* bare Cu2O(111), surface O atom (bonded to N of the adsorbate; 2.6 Å above the adsorbate-free surface's top heavy atom) beside reacted NF3 (split into NO (with O from the slab, with no bond to the surface) and 3 × F (on Cu)), coverage 0.81 per nm²: r²SCAN+rVV10 (remark: another termination may be more stable; the surface is metastable, as it has a lower form; includes a rearrangement of the slab; other products may be lower) bond length O-N (to the adsorbate) 1.09 Å
* β-Si3N4 (0001) surface holding 6.0 F atoms and 6.0 NH species per nm², O atom (bonded to N and Si of the surface) of adsorbed atomic O, surface coverage 0.67 nm⁻²: r²SCAN+rVV10 (remark: a bond of the surface opens) bond length O-N (to the surface) 1.44 Å, bond length O-Si (to the surface) 1.64 Å, height above the adsorbate-free surface's top heavy atom -0.5 Å